Calculated properties

Formula  Space group  System  Functional  Remark  net atomic charge of P from Bader analysis, defect charge state -3 [e]
rhombohedral ordered PbZr0.5Ti0.5O3  R3m  P interstitial defect  DFT (r2SCAN)  the guest may have taken a host atom's site  -1.14